DFT results

At the ωB97M-V//r2SCAN+rVV10 level, the reaction Ga(HCOO)2* + F* → Ga vacancy + GaF(HCOO)2(g) at a top Ga atom (originally bonded to 3 F and 2 O) on fluorinated β-Ga2O3 (010) surface with an F coverage of 11.6 nm⁻² (surface unit cell of 1.37 nm²) (remark: not checked against measurements; the surface is metastable, as it has a lower form) shows an E_des of the etch product of 5.91 eV.

At the ωB97M-V//r2SCAN+rVV10 level, the reaction Ti(CH3)* + 3 F* → Ti vacancy + TiF3(CH3)(g) at a top Ti atom (originally bonded to 4 O and 2 F) on fluorinated anatase TiO2(101), with 10.3 F per nm² (surface unit cell of 1.16 nm²) (remark: not checked against measurements; a state may be metastable) shows an E_des of the etch product of 3.73 eV.

According to r2SCAN+rVV10, the reaction Al(OH)* + 2 F* → Al vacancy + AlF2(OH)(g) at a top Al atom (originally bonded to 3 O and 3 F) on fluorinated α-Al2O3(0001) with 15.3×10¹⁴ F/cm² (surface unit cell of 1.37 nm²) (remark: not checked against measurements) has an E_des of the etch product of 5.02 eV.

At the rev-vdW-DF2//r2SCAN+rVV10 level, the reaction Hf(TMEDA)* + 4 F* → Hf vacancy + HfF4(TMEDA)(g) (TMEDA = tetramethylethylenediamine) at a top Hf atom (originally bonded to 6 F) on HfF4(100) (1.52 nm² cell) (remark: not checked against measurements) shows an E_des of the etch product of 2.32 eV.

According to RPBE//r2SCAN+rVV10, the reaction Zr(hfac)* + 3 F* → ZrF3(hfac)(g) at the added Zr atom (originally bonded to 6 F) on β-ZrF4(100) + 1 ZrF4 unit (surface unit cell of 1.54 nm²) (remark: not checked against measurements) has an E_des of the etch product of -0.26 eV.

At the ωB97M-V//r2SCAN+rVV10 level, the reaction Sr(Me2amd)* + F* → Sr vacancy + SrF(Me2amd)(g) (Me2amd = N,N'-dimethylacetamidinate) at a top Sr atom (originally bonded to 7 F) on (111) surface of SrF2 (surface unit cell of 1.29 nm²) (remark: not checked against measurements) shows an E_des of the etch product of 5.85 eV.

According to r2SCAN+rVV10, the reaction Ga(acac)* + 2 F* → Ga vacancy + GaF2(acac)(g) at a top Ga atom (originally bonded to 5 F) on amorphous GaF3 (1.39 nm² cell) (remark: not checked against measurements; one site of one small amorphous model) has an E_des of the etch product of 2.99 eV.

According to RPBE//r2SCAN+rVV10, the reaction Zn(C2H5)* + Cl* → Zn vacancy + ZnCl(C2H5)(g) at a top Zn atom (originally bonded to 4 Cl) on exposed (100) plane of delta-phase ZnCl2 (surface unit cell of 1.82 nm²) (remark: not checked against measurements) has an E_des of the etch product of 0.27 eV.